DFT results

When LaCuTeS (space group #14) is calculated with r2SCAN, the m_h at 15° to the (001) plane normal is 0.49 m_0, the b-axis hole mass m_h,b is 0.62 m_0 and the m_h at 15° to [100] is 0.96 m_0.
When Cs₃SrIn₃I₈ (space group #166) is calculated with r2SCAN+rVV10, the theoretical bandgap energy is 2.96 eV.
We ran r2SCAN on Pt5Ag2Zn (space group I4/mmm) and found that its optical absorption per unit volume of a small spherical particle in water between 400 and 700 nm is 13 μm²/μm³ and its optical absorption per unit volume of a small spherical particle in water between 700 and 1350 nm is 3.0 μm²/μm³.
We ran r2SCAN on Y₂ScAlS₆ (space group #146) and found that its number of 4d electrons per yttrium atom in filled states is 1.6, its number of 3d electrons per scandium atom in filled states is 1.6, its number of 3p electrons per aluminum atom in filled states is 1.7, its number of 3p electrons per sulfur atom in filled states is 4.8 and its occupied S 3p band center relative to the valence band maximum is -1.97 eV.
When PtGe₂Te₂Se₂ (space group #12) is calculated with r2SCAN+rVV10, the density-of-states mass m_d* for holes is 0.82 m_0, the valence band effective density of states N_v at 300 K is 1.9e+19 per cm³ and the energy separation between the two highest valence bands is 0.20 eV.
We ran r2SCAN+rVV10 on SrLa₂AlN (space group #123) and found that its interband ε_2 at 3 eV is 7.7 and its interband ε_2 at 5 eV is 6.2.
When Ti₁₀Ga₃Sb₃ (space group #189) is calculated with r2SCAN, the DOS at the Fermi level (SOC included) is 0.61 per eV per atom.
We ran r2SCAN on CaPtSb (space group #62) and found that its DOS at the Fermi level is 0.42 per eV per atom.
We ran r2SCAN on Fr₂SeF₆ (space group #164) and found that its theoretical E_g^dir is 4.74 eV, its theoretical electronic band gap E_g with SOC included is 4.47 eV and its theoretical direct band gap with SOC is 4.64 eV.
When Cs₂TlUCl₈ (space group #10) is calculated with r2SCAN+U, the theoretical bandgap energy is 0.56 eV.
We ran r2SCAN+rVV10 on BaAs₂ (space group #7) and found that its m_e* (8° from [001]) is 0.54 m_0, its electron effective mass along b is 0.71 m_0 and its m_e* (8° from a*) is 1.3 m_0.
When Cu₈Zn₃ (space group #12) is calculated with r2SCAN, the Cu-3d N(E_F) per eV per Cu atom is 0.085 and the Zn-3d N(E_F) per eV per Zn atom is 0.008.